DFT results

ilmenite CdSnO3(0001) (R-3), 20.0 Å thick film by vdW-DF2 => calculated minimum direct energy gap 1.360 eV [observed: bulk CdSnO3 (ilmenite, R-3): band gap = 3.07 eV]
calcite-type MgCO3 by HSE06@PBE => calculated maximum gap around the Fermi energy 7.172 eV, calculated ε(lowest unoccupied) − ε(highest occupied) 7.172 eV
ordered Zn0.5Cd0.5In2O4 (F-43m) by GGA-PBEsol => electron effective mass m* 0.15 mₑ
SnGe6C (P3m1), Sb_Sn center, 1 out of 4 by PET-OMAD-S (machine-learned potential) => energy of substitution 1.0 eV
HfSnO4 (Pmn21), In substituting for Sn, 1 in 4 by GGA-PBE => lattice parameter along the a axis 3.242 angstrom, b lattice parameter 9.768 angstrom, lattice constant c 4.872 angstrom, average nearest-neighbor distance at the 6-coordinate dopant site 2.174 angstrom, relative change in volume per atom 1.552 %
ordered Ga0.25Sc0.75N (P4/mmm) by r²SCAN => calculated maximum gap around the Fermi energy 0.653 eV, calculated ε(lowest unoccupied) − ε(highest occupied) 0.653 eV
ordered BaZr0.5Ti0.5O3 (Fm-3m), V_Zr× center, 40-site supercell, all Δμ = 0 relative to the elemental phases by GGA-PBEsol => energy of formation 15.5 eV
Na2TeO3 (P-3) by GGA-PBEsol => direction-averaged optical dielectric constant 3.243, n_∞ (orientational average) 1.801, refractive index difference n_e − n_o -0.118
LiC6(10-10) (P6/mmm), 3.7 Å thick film by GGA-PBEsol => avg. NN distance r_NN 1.467 angstrom, slab thickness between the outermost nuclei 2.356 angstrom, shortest nearest-neighbor distance 1.288 angstrom
ordered LiTa0.5Nb0.5N2 (C2/m) by MACE-MPA-0 (machine-learned potential) => atomic volume 11 Å^3/atom
SnTiS4 (P-3m1) by HSEsol => calculated maximum gap around the Fermi energy 1.132 eV, calculated ε(lowest unoccupied) − ε(highest occupied) 1.132 eV
GaAl5PSb3As2 (Pm) by r2SCAN+D3(BJ) (remark: doubtful: it includes the strain energy of another functional's geometry) => ΔE_f -0.4 eV atom⁻¹
MoZrS4 (P-6m2) by r2SCAN+rVV10 => density of states within about 0.4 eV of the Fermi energy 0.158 states/eV per atom
Bi3Sb5 (R3m) by GGA-PBE => lattice parameter along the a axis 8.926 angstrom, lattice constant c 11.79 angstrom
RuB2 (Pmmn), neutral B vacancy, 24-atom cell, B-rich by DFT-LDA (remark: doubtful: it includes the strain energy of another functional's geometry) => energy of formation 1.5 eV
ordered K0.5Na0.5HS (Pm) by PBE0+D3(BJ) => calculated E_g 4.8 eV
ordered Hf0.25Zr0.5Ti0.25Si (Pm) by GGA-PBE => density of states within about 0.4 eV of the Fermi energy 0.343 states/eV per atom
ordered SnS1.75Se0.25 (P3m1) by HSE => calculated maximum gap around the Fermi energy 1.395 eV, calculated ε(lowest unoccupied) − ε(highest occupied) 1.395 eV
TiNbCN (P-6m2) by DFT-LDA => density of states within about 0.4 eV of the Fermi energy 0.497 states/eV per atom
RuPtCu2Al4 (Cmm2) by GGA-PBE => ΔE_f -0.6 eV atom⁻¹
ordered Sn0.5Ge0.5TiO4 (P3) by SevenNet-0 (machine-learned potential) => highest Γ-point phonon frequency of the simulation cell 1004 cm⁻¹
ordered Si0.5Ge0.5 (R3m), P_Si center (next to 1 Ge and 3 Si), 6.25% phosphorus-substituted, +0.5% equibiaxial strain in (0001) ∥ cubic {111} by GGA-PBEsol => lattice parameter along the a axis 7.875 angstrom, lattice constant c 9.525 angstrom, average nearest-neighbor distance at the 4-coordinate dopant site 2.363 angstrom, relative change in volume per atom -0.612 %
LaFeSi (P4/nmm) by GGA-PBEsol => density of states within about 0.2 eV of the Fermi energy 0.907 states/eV per atom
PdNiSi2(010) (Pmn21), 10.7 Å thick film by GGA-PBEsol => avg. NN distance r_NN 2.330 angstrom, slab thickness between the outermost nuclei 9.506 angstrom, shortest nearest-neighbor distance 2.249 angstrom
TiNb2CN2 (Imm2) by optB88-vdW => calculated E_g 0.0 eV
Ta4WC5(100) (I4/m), 7.1 Å thick film by GGA-PBE => surface energy per unit area 2.0 J/m^2
MgZn2-type HfAl2(10-10), 4.5 Å thick film by PET-OMat-S (machine-learned potential) => surface energy per unit area 1.6 J/m^2
CuAu-ordered GaAs0.5Sb0.5 (P-4m2), Sn_Sb center, +2.4% equibiaxial strain parallel to (001), Sn doping level 25% by GGA-PBEsol => lattice parameter along the a axis 4.278 angstrom, lattice constant c 5.746 angstrom, average nearest-neighbor distance at the 4-coordinate dopant site 2.603 angstrom, relative change in volume per atom 0.151 %
BN (P-6m2), sheet, 2 layers by DFT-LDA (remark: doubtful) => E_vac − E_CBM 1.8 eV [observed: BN (cubic, F-43m): electron affinity = -0.3 eV]
rock-salt TiC(110) (Fm-3m), 19.9 Å thick film by vdW-DF => density of states within about 0.2 eV of the Fermi energy 0.254 states/eV per atom
ordered Ga0.5Al0.5P (R3m), Sn_P center (next to 3 Al and 1 Ga), +4.5% (0001) biaxial strain ({111} of the parent cubic lattice), 1 out of 14 replaced by GGA-PBEsol => lattice parameter along the a axis 4.031 angstrom, lattice constant c 18.62 angstrom, average nearest-neighbor distance at the 4-coordinate dopant site 2.625 angstrom, relative change in volume per atom 0.675 %
diamond cubic Si(111) (Fd-3m), hydrogen-terminated film, 12.6 Å thick by rSCAN => E_vac − E_CBM 3.8 eV